Relaxed structures from a DFT study of a Si dangling bond (backed by two Si and one O) near the interface of HfSiO4 on Si(001)

They can include metastable forms and reference structures, such as a clean host or a free molecule. Learned potentials proposed many of the starting structures, and made any amorphous part.

A reaction's end (FH5Hf19O88Si123), relaxed in r2SCAN:
236
Lattice="10.8885 0 0 0 10.8885 0 -1.2979 0.0441 32.6726" pbc="T T T"
O 9.25 1.426 0.131
O 1.213 3.932 0.052
O 3.599 6.812 0.065
Si 0.26 5.219 0.445
Si 4.833 5.77 0.428
Si 5.636 10.243 0.436
Si 8.111 2.499 0.625
Si 7.44 8.645 0.609
Si 10.354 0.345 0.682
Si 2.288 2.879 0.735
Si 2.558 7.922 0.718
Si 9.338 4.177 1.722
Si 6.489 1.233 1.755
Si 6.461 6.869 1.781
Si 3.852 9.525 1.842
Si 3.853 4.144 1.891
Si 9.196 9.562 1.869
Si 1.049 1.409 2.034
Si 1.112 6.72 2.05
Si 5.198 2.679 3.138
Si 7.896 5.483 3.075
Si 10.565 8.165 3.208
Si 2.475 10.879 3.216
Si 7.863 0.018 3.267
Si 10.588 2.84 3.279
Si 5.133 8.144 3.268
Si 2.514 5.42 3.373
Si 6.572 4.078 4.483
Si 3.815 1.377 4.563
Si 9.233 1.415 4.588
Si 9.199 6.809 4.552
Si 1.09 9.516 4.553
Si 6.508 9.524 4.608
Si 1.089 4.094 4.674
Si 3.831 6.819 4.683
Si 5.153 0.015 5.946
Si 10.622 0.021 5.9
Si 7.885 2.759 5.94
Si 5.226 5.418 5.927
Si 10.583 5.48 5.947
Si 2.452 2.7 5.969
Si 2.431 8.187 5.971
Si 7.871 8.158 5.951
Si 1.083 1.342 7.32
Si 6.526 1.382 7.287
Si 3.832 4.082 7.284
Si 9.247 4.103 7.319
Si 1.061 6.826 7.307
Si 6.539 6.786 7.331
Si 3.797 9.549 7.328
Si 9.261 9.54 7.263
Si 2.452 5.454 8.621
Si 7.896 10.892 8.62
Si -0.277 2.724 8.665
Si 5.178 2.734 8.654
Si 7.898 5.443 8.706
Si -0.287 8.19 8.654
Si 5.161 8.164 8.672
Si 2.437 10.891 8.702
Si 3.83 1.385 10.017
Si 9.224 1.356 10.009
Si 1.116 4.094 9.997
Si 3.78 6.801 10.024
Si 9.261 6.833 10.032
Si 1.068 9.513 10.043
Si 6.557 9.531 10.007
Si 6.517 4.075 10.052
Si -0.244 5.46 11.347
Si 5.201 0.018 11.351
Si 7.857 2.681 11.403
Si 2.499 2.768 11.37
Si 5.148 5.455 11.39
Si 2.425 8.149 11.409
Si 7.893 8.173 11.405
Si -0.312 10.88 11.365
Si 1.106 1.37 12.619
Si 9.256 4.093 12.648
Si 6.5 6.812 12.749
Si 3.85 9.539 12.681
Si 6.494 1.331 12.825
Si 3.838 4.107 12.813
Si 1.076 6.775 12.795
Si 9.236 9.542 12.785
Si -0.233 2.734 13.932
Si 2.483 0.041 13.96
Si 7.867 5.386 14.025
Si -0.311 8.143 14.129
Si 5.166 8.225 14.119
Si 5.169 2.729 14.218
Si 2.473 5.459 14.19
Si 7.839 10.835 14.198
Si 9.294 1.423 15.294
Si 1.215 9.516 15.311
Si 1.058 4.028 15.41
Si 9.097 6.808 15.418
Si 3.685 1.377 15.492
Si 3.863 6.852 15.542
Si 6.619 4.054 15.556
Si 6.506 9.461 15.671
Si -0.063 0.149 16.469
Si -0.489 5.299 16.58
Si 5.628 5.843 16.698
Si 8.364 2.959 16.803
Si 2.749 8.516 16.815
Si 4.9 10.786 16.82
Si 2.01 2.426 16.867
Si 7.322 7.508 16.876
O 9.376 4.192 17.239
O 0.918 1.211 17.26
O 3.844 9.643 17.523
F 10.104 10.108 17.566
O 0.309 6.185 17.68
H 7.841 10.001 17.934
O 5.334 0.825 18.112
O 8.196 2.074 18.132
H 5.248 5.481 18.086
O 2.059 8.223 18.27
O 2.303 2.951 18.369
H 7.507 10.434 18.434
O 7.629 7.49 18.491
Hf 0.555 7.205 19.303
O 3.13 0.669 19.632
Si 4.762 1.023 19.611
O 9.887 8.582 19.819
O -0.334 0.507 19.87
Hf 3.174 9.443 19.888
Hf 8.823 1.779 19.995
Hf 1.494 2.126 20.03
O 9.797 5.923 20.023
O 4.133 7.759 20.093
O 5.063 2.479 20.218
O -0.136 3.297 20.178
O 4.305 5.075 20.247
O 1.915 6.292 20.324
O 1.247 9.265 20.315
O 7.463 0.483 20.371
Hf 8.221 7.324 20.371
O 8.304 3.689 20.479
Si -0.254 9.883 20.513
O 5.181 10.565 20.485
Si 9.699 4.435 20.745
Si 3.487 6.398 20.735
Si 4.229 3.652 21.011
O 2.686 3.207 21.113
O 7.566 9.029 21.271
Si 6.589 10.4 21.477
O 7.027 6.257 21.671
O 1.378 0.979 21.915
O 9.319 1.695 22.142
O 3.142 9.775 22.056
O -0.63 9.938 22.082
O 9.946 4.772 22.319
O 3.593 6.589 22.317
O 9.265 7.397 22.373
O 4.897 3.905 22.497
O 5.707 9.271 22.622
Si 2.659 0.312 22.73
O 6.903 0.571 22.715
O 3.836 1.364 22.918
Si 8.006 1.686 23.157
Si 9.638 6.073 23.246
Hf 7.318 8.031 23.203
Hf -0.191 0.418 23.339
Hf 6.536 5.066 23.338
Hf 4.103 8.207 23.33
O 7.307 3.122 23.397
O 5.711 6.985 23.906
O 2.063 8.009 24.035
O 8.226 5.923 24.075
O 1.85 10.919 24.121
Hf 4.581 2.693 24.197
O 0.017 6.216 24.213
O 8.901 1.015 24.382
O 7.824 9.154 24.677
Si 1.33 6.833 24.9
O 5.662 1.31 25.031
O -0.239 10.033 24.969
O 5.609 4.402 25.175
O 2.428 5.673 25.214
O 3.967 9.222 25.172
O 3.012 3.125 25.32
Hf 1.743 9.444 25.74
Hf 8.855 10.328 25.81
Si 2.523 4.394 26.204
O 0.967 7.691 26.226
Si 5.904 1.104 26.593
Si 4.53 9.272 26.695
O 7.442 0.689 26.929
O 1.064 4.274 26.93
O -1.058 1.181 26.962
O 5.655 8.167 27.066
O 5.063 10.732 27.096
Hf 5.708 4.431 27.216
O 1.201 10.629 27.241
O 5.62 2.503 27.313
O 3.581 4.615 27.445
O 8.978 9.177 27.415
O 3.161 9.104 27.529
O 7.626 4.721 27.735
Si 0.205 0.781 27.832
O 1.131 2.02 28.401
O 5.187 6.148 28.644
Si 5.8 7.654 28.624
Hf 8.404 1.102 28.688
Hf 0.599 4.098 28.778
O 9.568 3.212 28.89
Si 8.471 8.895 28.913
Si 8.646 4.606 28.986
O 7.384 7.68 29.004
O 3.545 0.853 29.058
O -0.922 5.617 29.053
O -0.593 0.309 29.198
O 5.25 3.814 29.547
O 7.837 10.27 29.475
Si 2.316 1.7 29.577
O 1.62 5.719 29.635
O 4.906 8.571 29.589
Hf 3.678 5.049 29.696
Hf 3.348 9.784 29.661
O 7.171 2.081 29.791
O -1.085 8.512 29.826
O 2.41 3.313 29.895
O 1.619 8.772 29.925
O 7.723 4.56 30.329
Si 6.548 3.409 30.432
Hf 0.18 7.018 30.393
O 1.586 0.664 30.602
Hf 0.201 10.098 30.74
O 3.985 5.387 31.584
O 3.854 10.264 31.559
O -0.945 6.095 31.715
H 6.567 8.284 31.913
O 6.114 3.198 31.966
O -1.036 10.789 32.044
O 0.406 8.422 32.057
H 1.695 2.217 32.32

A reaction's end (FH5Hf19O88Si123), relaxed in r2SCAN:
236
Lattice="10.8885 0 0 0 10.8885 0 -1.2979 0.0441 32.6726" pbc="T T T"
O 9.255 1.43 0.134
O 1.22 3.937 0.054
O 3.606 6.817 0.07
Si 0.263 5.221 0.447
Si 4.838 5.773 0.428
Si 5.638 10.244 0.431
Si 8.114 2.502 0.627
Si 7.446 8.649 0.608
Si 10.359 0.348 0.684
Si 2.295 2.882 0.736
Si 2.56 7.925 0.716
Si 9.343 4.18 1.724
Si 6.493 1.234 1.755
Si 6.468 6.871 1.781
Si 3.856 9.528 1.842
Si 3.86 4.147 1.892
Si 9.201 9.565 1.871
Si 1.056 1.412 2.034
Si 1.117 6.723 2.051
Si 5.206 2.682 3.14
Si 7.904 5.487 3.078
Si 10.572 8.169 3.211
Si 2.482 10.884 3.219
Si 7.869 0.021 3.268
Si 10.596 2.844 3.28
Si 5.141 8.148 3.267
Si 2.521 5.425 3.373
Si 6.58 4.082 4.486
Si 3.823 1.381 4.566
Si 9.241 1.419 4.588
Si 9.208 6.813 4.556
Si 1.097 9.52 4.557
Si 6.516 9.527 4.61
Si 1.098 4.097 4.674
Si 3.841 6.822 4.684
Si 5.163 0.019 5.949
Si 10.63 0.027 5.904
Si 7.895 2.763 5.941
Si 5.235 5.423 5.93
Si 2.461 2.705 5.972
Si 10.595 5.483 5.95
Si 2.442 8.191 5.973
Si 7.88 8.162 5.954
Si 1.093 1.348 7.324
Si 6.538 1.385 7.29
Si 3.842 4.088 7.288
Si 9.258 4.105 7.322
Si 1.075 6.828 7.309
Si 6.549 6.791 7.335
Si 9.27 9.545 7.267
Si 3.808 9.552 7.331
Si 2.466 5.459 8.63
Si 7.903 10.894 8.628
Si -0.267 2.729 8.673
Si 5.192 2.74 8.656
Si 7.911 5.447 8.706
Si -0.272 8.195 8.651
Si 5.171 8.168 8.678
Si 2.45 10.896 8.703
Si 3.844 1.391 10.017
Si 9.237 1.356 10.015
Si 1.125 4.103 10.006
Si 3.797 6.806 10.036
Si 9.274 6.842 10.028
Si 1.085 9.513 10.044
Si 6.562 9.536 10.021
Si 6.531 4.082 10.054
Si 5.203 0.025 11.367
Si 7.87 2.687 11.404
Si 2.515 2.771 11.369
Si -0.232 5.482 11.352
Si 5.17 5.461 11.402
Si 2.443 8.157 11.42
Si 7.908 8.173 11.407
Si -0.297 10.873 11.364
Si 1.129 1.358 12.607
Si 9.267 4.108 12.638
Si 3.857 9.546 12.709
Si 6.504 1.341 12.83
Si 3.852 4.111 12.813
Si 1.089 6.796 12.809
Si 6.532 6.815 12.768
Si 9.254 9.531 12.789
Si -0.203 2.747 13.886
Si 2.472 0.037 13.995
Si 7.894 5.38 14.051
Si 5.198 8.236 14.132
Si 5.173 2.735 14.227
Si 2.491 5.47 14.185
Si -0.306 8.145 14.163
Si 7.858 10.835 14.186
Si 9.303 1.464 15.232
Si 1.084 4.012 15.378
Si 1.186 9.548 15.382
Si 3.699 1.375 15.504
Si 9.135 6.772 15.468
Si 3.881 6.867 15.534
Si 6.614 4.06 15.57
Si 6.545 9.48 15.69
Si -0.085 0.262 16.495
Si -0.442 5.222 16.617
Si 5.635 5.861 16.713
Si 8.352 2.93 16.785
Si 2.774 8.514 16.829
Si 4.923 10.791 16.833
Si 2.048 2.46 16.878
Si 7.342 7.518 16.892
O 9.376 4.139 17.237
O 0.913 1.29 17.323
F -0.478 8.282 17.481
O 3.87 9.643 17.526
H 10.179 9.233 17.575
H 9.945 10.488 17.567
O 0.462 5.9 17.774
O 5.354 0.827 18.123
O 8.203 1.991 18.081
H 5.246 5.503 18.101
O 2.15 8.143 18.289
O 2.368 2.985 18.372
O 7.636 7.558 18.507
Hf 0.542 7.168 19.242
O 3.129 0.664 19.619
Si 4.76 1.021 19.613
O -0.37 0.453 19.848
O 9.886 8.56 19.908
Hf 3.19 9.427 19.895
Hf 8.803 1.73 19.966
Hf 1.499 2.122 19.997
O 9.766 5.903 19.995
O 5.058 2.477 20.224
O -0.14 3.276 20.153
O 4.148 7.755 20.178
O 7.464 0.409 20.319
O 4.269 5.075 20.256
O 1.256 9.294 20.263
O 8.293 3.65 20.43
O 1.885 6.343 20.364
Hf 8.218 7.311 20.392
O 5.166 10.558 20.488
Si -0.241 9.862 20.556
Si 9.681 4.407 20.71
Si 3.458 6.394 20.775
Si 4.212 3.646 21.011
O 2.672 3.193 21.108
O 7.561 9.01 21.296
Si 6.583 10.379 21.464
O 7.014 6.239 21.677
O 1.366 0.979 21.896
O 9.305 1.674 22.115
O 3.125 9.77 22.057
O -0.595 9.924 22.126
O 9.913 4.751 22.288
O 3.57 6.546 22.363
O 9.249 7.378 22.383
O 4.881 3.896 22.499
O 5.697 9.265 22.627
Si 2.644 0.311 22.718
O 6.887 0.582 22.675
O 3.822 1.361 22.912
Si 7.994 1.684 23.134
Si 9.624 6.043 23.236
Hf 7.308 8.023 23.217
Hf -0.193 0.441 23.347
Hf 6.523 5.058 23.338
Hf 4.09 8.197 23.323
O 7.304 3.122 23.375
O 5.702 6.98 23.914
O 2.042 8.011 24.027
O 1.839 0.04 24.116
O 8.22 5.896 24.079
Hf 4.56 2.689 24.195
O 0.017 6.181 24.19
O 8.882 1.021 24.369
O 7.813 9.159 24.681
Si 1.312 6.829 24.886
O 5.656 1.312 25.024
O -0.248 10.054 24.977
O 5.597 4.39 25.175
O 2.419 5.683 25.222
O 3.951 9.21 25.165
O 2.993 3.128 25.319
Hf 1.724 9.442 25.731
Hf 8.842 10.34 25.807
Si 2.512 4.399 26.205
O 0.933 7.691 26.206
Si 5.891 1.102 26.586
Si 4.517 9.264 26.686
O 7.43 0.696 26.929
O 1.053 4.278 26.932
O -1.065 1.186 26.96
O 5.643 8.16 27.059
O 5.053 10.724 27.081
Hf 5.697 4.424 27.213
O 1.195 10.628 27.239
O 5.599 2.496 27.313
O 3.572 4.614 27.446
O 8.97 9.188 27.413
O 3.15 9.098 27.524
O 7.617 4.713 27.734
Si 0.198 0.781 27.829
O 1.125 2.02 28.398
O 5.182 6.144 28.643
Si 5.793 7.652 28.618
Hf 8.397 1.103 28.688
Hf 0.592 4.097 28.78
O 9.561 3.212 28.893
Si 8.463 8.898 28.91
Si 8.638 4.605 28.984
O 7.377 7.682 28.996
O 3.539 0.851 29.053
O -0.93 5.617 29.052
O -0.6 0.311 29.195
O 5.243 3.81 29.55
O 7.829 10.271 29.477
Si 2.311 1.699 29.572
O 1.613 5.718 29.638
O 4.9 8.569 29.583
Hf 3.673 5.048 29.695
Hf 3.343 9.782 29.655
O 7.166 2.082 29.793
O -1.093 8.513 29.823
O 2.405 3.311 29.893
O 1.613 8.771 29.92
O 7.716 4.563 30.329
Si 6.542 3.41 30.433
Hf 0.173 7.018 30.389
O 1.582 0.663 30.599
Hf 0.197 10.099 30.736
O 3.984 5.388 31.583
O 3.853 10.263 31.555
O -0.947 6.096 31.716
H 6.575 8.288 31.913
O 6.115 3.201 31.97
O -1.034 10.789 32.045
O 0.408 8.421 32.055
H 1.702 2.22 32.32

A reaction's end (FH5Hf19O88Si123), relaxed in r2SCAN:
236
Lattice="10.8885 0 0 0 10.8885 0 -1.2979 0.0441 32.6726" pbc="T T T"
O 9.237 1.434 0.131
O 1.194 3.942 0.051
O 3.584 6.817 0.06
Si 0.243 5.231 0.442
Si 4.82 5.777 0.429
Si 5.623 10.251 0.435
Si 8.098 2.506 0.624
Si 7.426 8.654 0.61
Si 10.344 0.353 0.676
Si 2.27 2.89 0.734
Si 2.547 7.929 0.719
Si 9.319 4.191 1.717
Si 6.471 1.245 1.752
Si 6.443 6.881 1.783
Si 3.836 9.538 1.841
Si 3.834 4.156 1.89
Si 9.181 9.575 1.866
Si 1.032 1.42 2.033
Si 1.094 6.732 2.048
Si 5.178 2.69 3.136
Si 7.877 5.495 3.075
Si 10.547 8.178 3.207
Si 2.456 10.891 3.215
Si 7.844 0.03 3.262
Si 10.567 2.854 3.274
Si 5.114 8.158 3.268
Si 2.494 5.433 3.371
Si 6.548 4.093 4.482
Si 3.792 1.392 4.562
Si 9.208 1.433 4.582
Si 9.177 6.825 4.551
Si 1.066 9.531 4.553
Si 6.487 9.541 4.606
Si 1.065 4.11 4.67
Si 3.808 6.835 4.68
Si 5.13 0.031 5.945
Si 10.594 0.04 5.895
Si 7.86 2.775 5.937
Si 5.2 5.435 5.923
Si 10.56 5.496 5.945
Si 7.847 8.175 5.949
Si 2.426 2.717 5.965
Si 2.407 8.202 5.969
Si 1.049 1.364 7.313
Si 6.499 1.401 7.285
Si 3.803 4.103 7.28
Si 9.22 4.121 7.316
Si 1.035 6.844 7.305
Si 6.51 6.807 7.327
Si 3.769 9.567 7.325
Si 9.232 9.563 7.261
Si 7.862 0.023 8.623
Si 5.149 2.756 8.649
Si 2.422 5.47 8.623
Si -0.313 8.215 8.645
Si 2.403 0.024 8.689
Si -0.31 2.744 8.666
Si 7.869 5.464 8.697
Si 5.131 8.182 8.671
Si 3.788 1.409 10
Si 9.189 1.379 10.011
Si 1.081 4.116 10.001
Si 6.486 4.102 10.046
Si 3.749 6.821 10.026
Si 9.229 6.862 10.016
Si 1.038 9.54 10.038
Si 6.517 9.554 10.012
Si 5.141 0.043 11.342
Si -0.281 5.499 11.336
Si 7.817 2.708 11.402
Si 2.466 2.782 11.368
Si 5.118 5.476 11.392
Si 2.395 8.177 11.404
Si 7.863 8.191 11.398
Si -0.344 10.902 11.362
Si 1.077 1.383 12.622
Si 9.218 4.136 12.632
Si 3.807 9.564 12.694
Si 6.423 1.364 12.805
Si 3.805 4.124 12.809
Si 1.036 6.818 12.786
Si 6.475 6.835 12.752
Si 9.201 9.561 12.778
Si -0.254 2.789 13.896
Si 2.419 0.036 13.992
Si 7.829 5.404 14.037
Si -0.348 8.172 14.143
Si 5.152 8.262 14.12
Si 7.77 10.862 14.145
Si 5.113 2.746 14.239
Si 2.446 5.502 14.159
Si 9.199 1.49 15.175
Si 1.033 4.091 15.379
Si 9.058 6.836 15.426
Si 1.137 9.54 15.387
Si 3.621 1.377 15.511
Si 3.843 6.879 15.511
Si 6.572 4.078 15.576
Si 6.494 9.508 15.68
Si -0.231 0.232 16.402
Si -0.527 5.316 16.573
Si 5.6 5.893 16.699
Si 1.927 2.471 16.834
Si 8.332 2.962 16.784
Si 2.732 8.49 16.831
Si 4.869 10.793 16.834
Si 7.305 7.559 16.894
O 0.684 1.399 17.114
O 9.348 4.192 17.216
O 3.846 9.613 17.537
F 9.832 10.31 17.525
O 0.287 6.165 17.688
O 5.327 0.816 18.125
O 8.225 2.031 18.089
H 5.196 5.543 18.084
H 1.8 10.718 18.138
O 2.117 8.095 18.296
O 2.272 2.872 18.364
H 1.337 10.19 18.366
O 7.621 7.532 18.507
Hf 0.591 7.12 19.341
Si 4.807 1.002 19.643
O 3.18 0.67 19.721
O 9.927 8.532 19.802
O -0.264 0.428 19.882
Hf 8.873 1.692 19.942
Hf 3.186 9.417 19.892
O 9.804 5.86 20.031
Hf 1.54 2.121 20.085
O 4.142 7.744 20.138
O 5.13 2.458 20.246
O -0.104 3.258 20.194
O 7.542 0.371 20.307
O 4.38 5.062 20.271
O 1.957 6.194 20.344
Hf 8.247 7.281 20.371
O 1.28 9.136 20.39
O 8.325 3.597 20.452
Si -0.214 9.809 20.54
O 5.234 10.529 20.483
Si 9.698 4.367 20.751
Si 3.521 6.361 20.763
Si 4.297 3.635 21.029
O 2.747 3.212 21.128
O 7.617 8.979 21.287
Si 6.644 10.356 21.453
O 7.065 6.211 21.675
O 1.406 0.961 21.939
O 9.358 1.645 22.11
O 3.184 9.764 22.067
O -0.6 9.886 22.103
O 9.931 4.714 22.326
O 3.619 6.554 22.345
O 9.307 7.354 22.362
O 4.943 3.881 22.523
O 5.755 9.242 22.621
Si 2.692 0.29 22.747
O 6.932 0.574 22.656
O 3.856 1.355 22.936
Si 8.045 1.668 23.124
Si 9.669 6.033 23.242
Hf 7.362 7.999 23.211
Hf -0.166 0.387 23.34
Hf 4.145 8.188 23.329
O 7.375 3.113 23.385
Hf 6.58 5.037 23.355
O 5.75 6.961 23.911
O 2.094 7.995 24.035
O 8.265 5.915 24.09
O 1.876 10.892 24.134
Hf 4.589 2.683 24.218
O 0.068 6.172 24.183
O 8.922 0.992 24.36
O 7.852 9.144 24.672
Si 1.36 6.813 24.889
O 5.692 1.3 25.025
O -0.218 10.017 24.98
O 5.637 4.379 25.185
O 2.461 5.661 25.218
O 3.998 9.204 25.167
O 3.019 3.107 25.34
Hf 1.761 9.422 25.744
Hf 8.873 10.322 25.809
Si 2.536 4.386 26.214
O 0.975 7.666 26.212
Si 5.922 1.093 26.589
Si 4.551 9.26 26.692
O 7.46 0.684 26.928
O 1.074 4.277 26.934
O -1.04 1.175 26.955
O 5.675 8.158 27.071
O 5.078 10.722 27.092
Hf 5.719 4.418 27.228
O 1.217 10.615 27.245
O 5.627 2.489 27.312
O 8.985 9.168 27.413
O 3.593 4.608 27.454
O 3.177 9.09 27.52
O 7.636 4.713 27.742
Si 0.221 0.773 27.827
O 1.144 2.016 28.396
Si 5.812 7.649 28.631
Hf 8.419 1.101 28.686
O 5.196 6.144 28.652
Hf 0.608 4.095 28.781
O 9.579 3.207 28.894
Si 8.48 8.892 28.914
Si 8.657 4.6 28.993
O 7.394 7.677 29.015
O 3.55 0.847 29.057
O -0.913 5.612 29.058
O -0.581 0.306 29.192
O 5.26 3.811 29.541
O 7.848 10.27 29.473
Si 2.323 1.697 29.577
O 1.628 5.718 29.638
O 4.915 8.57 29.59
Hf 3.685 5.048 29.699
Hf 3.354 9.778 29.658
O 7.181 2.077 29.789
O -1.075 8.513 29.824
O 2.418 3.309 29.895
O 1.624 8.772 29.926
O 7.732 4.553 30.336
Si 6.554 3.403 30.429
Hf 0.187 7.02 30.395
O 1.589 0.67 30.606
Hf 0.205 10.104 30.744
O 3.981 5.39 31.588
O 3.849 10.263 31.556
O -0.951 6.108 31.713
H 6.551 8.293 31.914
O 6.105 3.197 31.959
O -1.043 10.8 32.038
O 0.401 8.431 32.057
H 1.677 2.228 32.318

A reaction's end (FH3Hf19O88Si123), relaxed in r2SCAN:
234
Lattice="10.8885 0 0 0 10.8885 0 -1.2979 0.0441 32.6726" pbc="T T T"
O 9.246 1.434 0.136
O 1.207 3.941 0.058
O 3.594 6.819 0.067
Si 0.253 5.228 0.449
Si 4.828 5.777 0.431
Si 5.63 10.25 0.44
Si 8.106 2.506 0.629
Si 7.435 8.654 0.615
Si 10.351 0.352 0.684
Si 2.282 2.888 0.74
Si 2.553 7.929 0.721
Si 9.33 4.187 1.725
Si 6.482 1.243 1.759
Si 6.454 6.878 1.786
Si 3.845 9.534 1.847
Si 3.847 4.154 1.896
Si 9.191 9.573 1.874
Si 1.043 1.418 2.038
Si 1.106 6.73 2.054
Si 5.192 2.689 3.143
Si 7.89 5.493 3.081
Si 10.56 8.176 3.214
Si 2.469 10.89 3.222
Si 7.857 0.029 3.271
Si 10.581 2.851 3.282
Si 5.127 8.155 3.273
Si 2.507 5.431 3.378
Si 6.564 4.09 4.49
Si 3.807 1.389 4.569
Si 9.225 1.429 4.592
Si 9.192 6.822 4.558
Si 1.082 9.528 4.56
Si 6.501 9.537 4.614
Si 1.081 4.106 4.678
Si 3.823 6.831 4.689
Si 10.613 0.035 5.907
Si 7.878 2.772 5.945
Si 5.218 5.432 5.934
Si 5.146 0.028 5.952
Si 2.444 2.713 5.974
Si 10.576 5.493 5.953
Si 2.424 8.2 5.978
Si 7.864 8.172 5.957
Si 1.073 1.358 7.326
Si 6.517 1.397 7.294
Si 3.822 4.098 7.291
Si 9.238 4.118 7.326
Si 1.053 6.841 7.313
Si 6.529 6.802 7.338
Si 3.788 9.563 7.335
Si 9.251 9.557 7.271
Si 7.883 0.019 8.631
Si 2.442 5.469 8.63
Si 2.428 0.018 8.707
Si -0.287 2.74 8.674
Si 5.17 2.751 8.661
Si 7.889 5.46 8.711
Si -0.294 8.208 8.659
Si 5.151 8.179 8.681
Si 3.819 1.403 10.021
Si 9.213 1.373 10.018
Si 1.104 4.111 10.007
Si 3.77 6.817 10.034
Si 9.251 6.855 10.035
Si 6.541 9.55 10.021
Si 6.507 4.096 10.059
Si 1.061 9.529 10.052
Si 5.18 0.037 11.366
Si 7.845 2.702 11.41
Si 2.491 2.783 11.376
Si -0.255 5.486 11.352
Si 5.138 5.474 11.402
Si 2.418 8.165 11.422
Si 7.883 8.19 11.412
Si -0.321 10.896 11.37
Si 1.099 1.383 12.622
Si 9.242 4.123 12.648
Si 3.833 9.558 12.706
Si 6.475 1.355 12.831
Si 3.827 4.124 12.822
Si 1.066 6.795 12.807
Si 6.491 6.834 12.763
Si 9.226 9.558 12.791
Si -0.233 2.769 13.914
Si 2.448 0.047 13.988
Si 7.852 5.404 14.04
Si -0.325 8.159 14.142
Si 5.166 8.251 14.14
Si 5.15 2.748 14.236
Si 2.466 5.477 14.201
Si 7.83 10.863 14.191
Si 9.282 1.47 15.255
Si 1.049 4.039 15.416
Si 9.086 6.826 15.431
Si 1.168 9.534 15.359
Si 3.664 1.383 15.503
Si 6.6 4.078 15.575
Si 3.855 6.875 15.55
Si 6.519 9.501 15.689
Si -0.138 0.185 16.482
Si -0.501 5.307 16.584
Si 5.628 5.884 16.714
Si 8.354 2.971 16.797
Si 2.735 8.528 16.826
Si 4.893 10.797 16.828
Si 1.985 2.423 16.874
Si 7.327 7.554 16.893
O 9.361 4.204 17.246
O 0.868 1.229 17.274
O 3.841 9.648 17.526
F 9.9 10.221 17.55
O 0.314 6.184 17.68
O 5.341 0.827 18.117
O 8.212 2.043 18.1
H 5.25 5.525 18.103
O 2.061 8.219 18.285
O 2.307 2.937 18.373
O 7.631 7.541 18.507
Hf 0.57 7.175 19.317
O 3.139 0.651 19.639
Si 4.771 1.008 19.616
O 9.908 8.56 19.812
O -0.3 0.473 19.868
Hf 3.187 9.425 19.901
Hf 8.836 1.724 19.96
Hf 1.503 2.107 20.034
O 9.799 5.89 20.018
O 4.146 7.74 20.089
O 5.079 2.457 20.235
O -0.125 3.273 20.17
O 7.505 0.393 20.311
O 4.329 5.055 20.255
O 1.937 6.258 20.323
O 1.265 9.226 20.348
Hf 8.236 7.3 20.375
O 8.31 3.637 20.453
Si -0.234 9.854 20.52
O 5.194 10.546 20.48
Si 9.694 4.395 20.735
Si 3.507 6.378 20.736
Si 4.241 3.632 21.02
O 2.698 3.19 21.116
O 7.588 8.995 21.284
Si 6.614 10.371 21.451
O 7.041 6.229 21.67
O 1.386 0.961 21.919
O 9.329 1.667 22.117
O 3.161 9.765 22.064
O -0.625 9.914 22.085
O 9.932 4.737 22.31
O 3.61 6.579 22.317
O 9.283 7.37 22.367
O 4.903 3.889 22.509
O 5.726 9.251 22.617
Si 2.667 0.297 22.737
O 6.907 0.577 22.663
O 3.838 1.355 22.93
Si 8.016 1.674 23.131
Si 9.649 6.043 23.239
Hf 7.336 8.011 23.208
Hf -0.186 0.402 23.333
Hf 6.55 5.047 23.339
Hf 4.123 8.195 23.333
O 7.331 3.115 23.383
O 5.726 6.969 23.91
O 2.074 7.996 24.032
O 8.24 5.909 24.077
O 1.853 10.902 24.125
Hf 4.578 2.684 24.208
O 0.039 6.183 24.192
O 8.899 1 24.363
O 7.829 9.148 24.675
Si 1.339 6.818 24.891
O 5.677 1.303 25.025
O -0.238 10.023 24.969
O 5.618 4.387 25.177
O 2.44 5.664 25.215
O 3.973 9.213 25.172
O 3.011 3.113 25.333
Hf 1.744 9.43 25.739
Hf 8.858 10.325 25.807
Si 2.526 4.389 26.21
O 0.962 7.675 26.213
Si 5.908 1.098 26.589
Si 4.532 9.266 26.696
O 7.446 0.686 26.929
O 1.066 4.275 26.934
O -1.054 1.179 26.956
O 5.657 8.162 27.069
O 5.064 10.727 27.093
Hf 5.709 4.423 27.219
O 1.204 10.623 27.236
O 5.618 2.495 27.311
O 8.978 9.173 27.413
O 3.584 4.612 27.45
O 3.163 9.097 27.529
O 7.628 4.716 27.738
Si 0.209 0.777 27.827
O 1.134 2.017 28.398
O 5.189 6.144 28.649
Si 5.802 7.651 28.628
Hf 8.408 1.101 28.687
Hf 0.601 4.096 28.781
O 9.57 3.209 28.892
Si 8.473 8.893 28.912
Si 8.648 4.602 28.989
O 7.386 7.679 29.007
O 3.543 0.848 29.06
O -0.921 5.614 29.058
O -0.59 0.306 29.192
O 5.252 3.81 29.547
O 7.84 10.269 29.474
Si 2.315 1.698 29.578
O 1.621 5.718 29.639
O 4.908 8.569 29.591
Hf 3.68 5.047 29.699
Hf 3.349 9.78 29.663
O 7.173 2.078 29.791
O -1.084 8.511 29.825
O 2.41 3.31 29.896
O 1.618 8.773 29.928
O 7.724 4.557 30.332
Si 6.549 3.405 30.432
Hf 0.181 7.019 30.396
O 1.582 0.669 30.607
Hf 0.199 10.102 30.742
O 3.981 5.389 31.588
O 3.851 10.265 31.562
O -0.949 6.102 31.718
H 6.562 8.293 31.919
O 6.111 3.199 31.966
O -1.041 10.796 32.044
O 0.403 8.428 32.06
H 1.69 2.227 32.325
